First-principles data

| Crystal | Case | Theory | Remark | Minimum log10 ratio of the uptake rate on Mo(110) to that on SiO₂ at 150 °C | Minimum log10 ratio of the uptake rate on Mo(110) to that on SiO₂ at 250 °C | log10(uptake rate on Mo(110) / uptake rate on SiO₂) at 150 °C, upper limit | log10(uptake rate on Mo(110) / uptake rate on SiO₂) at 250 °C, upper limit |
|---|---|---|---|---|---|---|---|
| bare Mo(110) versus amorphous SiO2 with 4.1 OH per nm² | initial uptake of bis(cyclopentadienyl)dihydridomolybdenum after the inhibitor acetylacetone (enol) (100 Pa; a layer with a one-molecule gap in each cell wherever it stays), precursor at 10 Pa | transition-state theory on r2SCAN+rVV10 (no better than guessing on published processes) | this method missed its lab check on sticking probabilities; first steps on ideal surfaces, not a film's selectivity; one patch of a glass that a learned potential made; the limits are for a further step that takes 1 s or no time; the slab has a lower form; this approach missed its lab check on selectivity; uptake on Mo(110) may be too high; uptake on SiO2 may be too high | -15.5 | -8.8 | -8.0 | -6.7 |